Calculated properties

When bulk NiAl (CsCl structure, Pm-3m) is measured, the band gap is 0 eV (metallic, no gap). Within LDA, the (10-11) facet of NiAl (nickel monoaluminide) (P6/mmm, no. 191) (film thickness 4.8 Å) is found to have a computed band gap of 0.0 eV.
CdCrTe2 (R3m, no. 160) was studied in GGA-PBEsol, where its computed band gap equals 0.0 eV.